Task: estimate the r2SCAN+U, with Eu²⁺ and U = 5 eV result for EuCsF3 (space group Pm-3m, No. 221).
Answer: lowest-lying empty 4f level position calculated with r2SCAN + Hubbard U 15.3 eV and energy position of the topmost occupied 4f state from r²SCAN+U 4.8 eV

Task: estimate the r2SCAN+U, with Eu²⁺ and U = 5 eV result for CsEuCl3 (space group Pm-3m).
Answer: lowest-lying empty 4f level position calculated with r2SCAN + Hubbard U 12.6 eV and energy position of the topmost occupied 4f state from r²SCAN+U 2.3 eV